DFT results

Ag3AuCu2Sn2 in Pm (+3% biaxial (010) strain at constant perpendicular cell length) was studied in PW91, where its DOS near E_F (about ±0.2 eV) equals 0.287 states/eV per atom and its average in-plane stress (σ_xx + σ_yy)/2 (tensile > 0) equals 4.714 GPa.